First-principles data

a-InGaZnO₄ (cooling rate 270 K/ps), O atom (bonded to 1 In and 2 Ga at 1.83 to 2.25 Å), defect-free, quenched sample 8; HSE06 on r2SCAN geometries (remark: such values missed their lab check; a learned potential made the glass; the sign means little, as η is near 1); ¹⁷O QCC (C_Q) -3.94 MHz